DFT results

4H-SiC, B_C-Si_C pair, 4H polytype, charge 0, spin 1/2, on the quasi-cubic site of C and the quasi-cubic site of C, about C1 symmetry, nucleus: C with 4 Si at 1.88 to 1.89 Å, 3.11 Å from the atom with the most spin by r2SCAN on HSE06 geometries -> net spin on the atom (in its Voronoi cell) 0.053 electrons
beta-Si3N4 (space group P63/m), Hg_Si center, charge -3, spin 1/2, about Cs symmetry, nucleus: Hg with 3 N at 2.21 to 2.42 Å, part of the defect and with the most spin by hybrid DFT (HSE06) (remark: this charge is never the stable one; the isotropic part lacks core polarization) -> principal ¹⁹⁹Hg hyperfine value (smallest in size) 20013 MHz, principal ¹⁹⁹Hg hyperfine value (middle in size) 20030 MHz, principal ¹⁹⁹Hg hyperfine value (largest in size) 20414 MHz
a-Ga-Zn-O (cation ratio Ga:Zn = 1:2), O atom (bonded to 4 Zn; to 1 Ga and 3 Zn without the defect; 2.96 Å from the defect) at interstitial H (charge -1; as H on metal; nearest metals Ga at 1.5 Å, Ga at 2.6 Å, Zn at 2.9 Å, Zn at 3.0 Å and Ga at 3.1 Å) by LAK on r2SCAN geometries (remark: such values missed their lab check; a learned potential made the glass; usually not the lowest form at this charge; includes a lasting rearrangement of the glass) -> quadrupole coupling C_Q of ¹⁷O 5.93 MHz
CH3O on Rh(111) precovered with C5HF6O2 (hfac) at 1.3 per nm², 1.57 nm² cell, hfac: hexafluoroacetylacetonate by optB88-vdW//rev-vdW-DF2 (remark: the same calculation in rev-vdW-DF2 missed its lab check on clean surfaces; the clean surface's cell may differ in width) -> change in adsorption energy from the clean surface (positive if weaker) -0.21 eV